V2Ni2PtPd [Pmm2], -1.5% biaxial strain in the (100) plane, other dimensions held; r2SCAN meta-GGA; lowest q = 0 optical phonon frequency ν_opt (minus sign if imaginary) 80.75 1/cm
AgSrSi3 [I4mm], -1.2% isotropic strain within the (110) plane; DFT (PBEsol) (remark: without LO-TO splitting); highest Γ-point phonon frequency 363 1/cm